## CsGeI2Br (Pmmm)
DFT-PBE results
longest Br–X distance (X = first-shell neighbor): 2.764 Å

## BeBrCl (Pbam), -1% uniaxial strain along [001]
PBE+D3(BJ) results
longest Br–X distance (X = first-shell neighbor): 2.184 Å
average transverse strain: 0.204 %

## ZnN4H8Br2 (C2/m), -1% biaxial strain in the (001) plane
DFT (r2SCAN) results
longest Br–X distance (X = first-shell neighbor): 2.529 Å
(001) out-of-plane strain: 0.501 %